compound  symmetry  functional  remark  enthalpy of formation [eV/atom]
ZnGeN₂  I4̄2d  MACE-MPA-0 (machine-learned potential)  -  -0.24
MgZrRhIn  F-43m  r2SCAN+SOC  -  -0.55
Ca2SiSe4  Cmmm  HSE06  doubtful: it includes the strain energy of another functional's geometry  -1.29
CsLiCdO2  C2/m  BLYP  -  -1.43